First-principles data

Q: What does rev-vdW-DF2 give for the reaction Zn(Me-amd)* → Zn* + Me-amd* on Cu(111) (Me-amd: N,N'-dimethylacetamidinate) (remark: the saddle has no imaginary mode on a rigid slab)?
A: The Zn-N distance in the transition state (breaking bond) is 2.56 Å, the net Bader charge on the adsorbate in the transition state is -0.25 e and the zero-point correction to the forward barrier is -0.01 eV.